First-principles data

According to DFT-PBEsol, BiCuSn in F4̄3m, no. 216 (P = 4.5 GPa) has a calculated electronic band gap of 0.00 eV.
At the PET-MAD-S 1.6 (machine-learned potential) level, IrNbPb in F4̄3m, no. 216 (remark: without LO-TO splitting) shows an ω_max(Γ) of 182 cm⁻¹.
According to DFT-PBEsol, CuH₂Zr₂ in I4/mmm, no. 139 (with the lattice vectors of Zr₂PdH₂) has a ρ0λ along c of 12.84 10⁻¹⁶ Ω m².
According to PET-MAD-S 1.6 (machine-learned potential), As₃In₇P₃Sb in R3m, no. 160 has a single-crystal elastic constant C44 of 22.37 GPa, an isotropic Poisson ratio (VRH) of 0.306, an empirical Vickers hardness estimate of 3.830 GPa, a vL (polycrystal) of 4.159 km/s, a polycrystalline transverse sound velocity of 2.198 km/s and an elastic Debye temperature θD of 240.7 K.
At the DFT-PBEsol level, GaAl2N2Sb in Cm shows an electronic density of states near the Fermi level (within about 0.2 eV) of 0.167 states/eV per atom.
At the DD-RSH-CAM level, Al₃As₂Ga₃P₄ in Pmm2, no. 25 shows a calculated lowest direct band-gap energy E_dir of 2.165 eV.
According to SevenNet-l3i5 (machine-learned potential), Co3Cu in P4/mmm (remark: without LO-TO splitting) has an ω_max(Γ) of 290 cm⁻¹.
At the MACE-MPA-0 (machine-learned potential) level, AgNa₂NbO₄ in I4̄2m, no. 121 shows a lowest zone-centre optic mode frequency (negative when imaginary) of 32.78 cm⁻¹.
At the DFT (r2SCAN) level, BaBiSe₃ in Imma, no. 74 shows a formation energy from the elements of -0.99 eV per atom.
According to rVV10, Bi₃In₄S₄Sb in P1, no. 1 has an average volume per atom of 30.5 Å^3/atom.
According to DFT-PBEsol, Ga₄La₄O₄S₅Se₃ in Pm, no. 6 has a conduction-band effective mass of 0.71 mₑ.
At the DFT (r2SCAN) level, AsGa₃Sb₂ in P1̄, no. 2 shows an average volume per atom of 27.0 Å^3/atom.
At the DFT (r2SCAN) level, bismuth oxysulfide (Bi₂O₂S) in P3̄m1, no. 164 shows a calculated lowest direct band-gap energy E_dir of 2.343 eV.
At the DFT (r2SCAN) level, Ba₄SeTe₃ in Cmmm, no. 65 (+1.6% (001) biaxial strain) shows an average volume per atom of 43.0 Å^3/atom.
At the r²SCAN0 level, As₂CdP₂Sn₂Zn in C2, no. 5 (+3% strain along [001], no Poisson relaxation) shows a calculated lowest direct band-gap energy E_dir of 1.482 eV.
At the MACE-MPA-0 (machine-learned potential) level, Mn₂OSe in P3m1, no. 156 (P = 1 GPa) shows a lowest zone-centre optic mode frequency (negative when imaginary) of 54.79 cm⁻¹.